Computed values

Q: What does r²SCAN give for an O atom (bonded to 3 In and 1 Zn; 3.52 Å from the defect) at interstitial H (charge +1; as a hydroxyl; nearest metals Zn at 2.2 Å, Ga at 2.4 Å, Zn at 2.6 Å, Zn at 2.7 Å and In at 2.7 Å) in a-InGaZnO4 obtained at a quenching rate of 270 K ps⁻¹ (remark: such values missed their lab check; a learned potential made the glass)?
A: The quadrupole coupling C_Q of ¹⁷O is -1.81 MHz and the field-gradient asymmetry η is 0.62.

Q: What does LAK on r²SCAN geometries give for an O atom (bonded to 4 In; 2.96 Å from the defect) at an O vacancy holding one H (charge +1; as H on metal; the missing O was bonded to 3 In; nearest metals In at 2.1 Å, In at 2.3 Å, In at 2.5 Å, In at 3.1 Å and In at 3.2 Å) in amorphous In-Zn-O with In:Zn = 5:1 (remark: such values missed their lab check; a learned potential made the glass)?
A: The quadrupole coupling C_Q of ¹⁷O is -2.35 MHz.

Q: What does HSE06 on r²SCAN geometries give for an O atom (bonded to 3 In; 3.23 Å from the defect) at interstitial H (charge -1; as a hydroxyl; nearest metals Zn at 2.4 Å, Ga at 2.9 Å, In at 2.9 Å, In at 2.9 Å and In at 3.0 Å) in amorphous multicomponent oxide with In, Ga and Zn cations in a mole ratio of 2:1:1 (remark: such values missed their lab check; a learned potential made the glass; it may ionize in a larger cell; metals trap two of the electrons, and in HSE06 such forms are almost never as stable as charge +1; the sign means little, as η is near 1)?
A: The quadrupole coupling C_Q of ¹⁷O is 4.71 MHz.

Task: estimate the LAK on r²SCAN geometries result for an O atom (neighbours Ga at 1.87 Å (which has 5 O), Ga at 1.89 Å (5 O), In at 2.07 Å (5 O); 3.64 Å from the defect) at an O vacancy (charge +2; the missing O was bonded to 3 In; nearest metals In at 1.9 Å, In at 2.3 Å, In at 2.4 Å, In at 3.1 Å and Ga at 3.2 Å) in amorphous In-Ga-O with In:Ga = 1:1 (remark: such values missed their lab check; a learned potential made the glass).
Answer: quadrupole coupling C_Q of ¹⁷O 3.83 MHz and field-gradient asymmetry η 0.34